## CuSe<sub>4</sub>S<sub>2</sub>Br<sub>2</sub> (space group P-1)
r2SCAN+rVV10 results
energy offset ΔE to the next same-spin valence band: 0.01 eV

## CuAs<sub>2</sub>O<sub>6</sub> (space group C2/c)
r2SCAN results
energy offset ΔE to the next same-spin valence band: 0.53 eV

## pyrochlore Mn<sub>2</sub>Sb<sub>2</sub>O<sub>7</sub>
r2SCAN+U results
energy offset ΔE to the next same-spin valence band: 0.00 eV

## C3H6Cl4CuN2O (space group P21/c)
r2SCAN+rVV10 results
energy offset ΔE to the next same-spin valence band: 0.08 eV

## K<sub>6</sub>CoF<sub>8</sub> (space group R-3m)
r2SCAN+U results
energy offset ΔE to the next same-spin valence band: 0.00 eV
energy distance to the opposite-spin VBM: 0.89 eV

## Rb<sub>2</sub>AuO<sub>2</sub> (space group I4/mmm)
r2SCAN+rVV10 results
energy offset ΔE to the next same-spin valence band: 0.26 eV

## CsMnPuF6 (space group P312)
r2SCAN+U results
energy offset ΔE to the next same-spin valence band: 0.12 eV
energy distance to the opposite-spin VBM: 2.00 eV

## Li<sub>3</sub>Ce<sub>3</sub>PaSe<sub>8</sub> (space group R-3m)
r2SCAN+rVV10 results
energy offset ΔE to the next same-spin valence band: 0.27 eV
energy distance to the opposite-spin VBM: 1.69 eV

## MnAuBr<sub>6</sub> (space group C2/m)
r2SCAN+U+rVV10 results
energy offset ΔE to the next same-spin valence band: 0.04 eV

## K<sub>3</sub>Y<sub>3</sub>TcO<sub>8</sub> (space group R-3m)
r2SCAN results
energy offset ΔE to the next same-spin valence band: 0.08 eV

## Cs2HgMnBr6 (space group Fm-3m)
r2SCAN+U+rVV10 results
energy offset ΔE to the next same-spin valence band: 0.65 eV

## AgPdAsO6 (space group P-31c)
r2SCAN results
energy offset ΔE to the next same-spin valence band: 0.10 eV

## K<sub>3</sub>Pu<sub>2</sub>SbTe<sub>6</sub> (space group C2/m)
r2SCAN+rVV10 results
energy offset ΔE to the next same-spin valence band: 0.00 eV

## Ac<sub>2</sub>FeRhO<sub>6</sub> (space group P2<sub>1</sub>/c)
r2SCAN+U results
energy offset ΔE to the next same-spin valence band: 0.00 eV

## Ba<sub>3</sub>MgRe<sub>2</sub>O<sub>9</sub> (space group P-3m1)
r2SCAN results
energy offset ΔE to the next same-spin valence band: 0.00 eV

## Ag<sub>2</sub>PdRuF<sub>8</sub> (space group P-1)
r2SCAN results
energy offset ΔE to the next same-spin valence band: 0.00 eV

## Na<sub>5</sub>Ni<sub>2</sub>(CO<sub>3</sub>)<sub>2</sub>(PO<sub>4</sub>)<sub>2</sub> (space group Pm)
r2SCAN+U results
energy offset ΔE to the next same-spin valence band: 0.13 eV

## K<sub>2</sub>SrNpTe<sub>4</sub> (space group P2/m)
r2SCAN+rVV10 results
energy offset ΔE to the next same-spin valence band: 0.14 eV

## BaGd<sub>2</sub>Te<sub>4</sub> (space group Pnma)
r2SCAN+rVV10 results
energy offset ΔE to the next same-spin valence band: 0.07 eV

## LiSr<sub>2</sub>OsN<sub>4</sub> (space group P2<sub>1</sub>/m)
r2SCAN results
energy offset ΔE to the next same-spin valence band: 0.00 eV

## Na4LaCe3S8 (space group R-3m)
r2SCAN results
energy offset ΔE to the next same-spin valence band: 0.00 eV
energy distance to the opposite-spin VBM: 0.03 eV

## KCuMoCl6 (space group C2/c)
r2SCAN+U+rVV10 results
energy offset ΔE to the next same-spin valence band: 0.00 eV

## Na<sub>3</sub>Ag<sub>2</sub>SbO<sub>6</sub> (space group C2/m)
r2SCAN results
energy offset ΔE to the next same-spin valence band: 0.00 eV

## CoTeO<sub>3</sub> (space group Pnma)
r2SCAN+U results
energy offset ΔE to the next same-spin valence band: 0.23 eV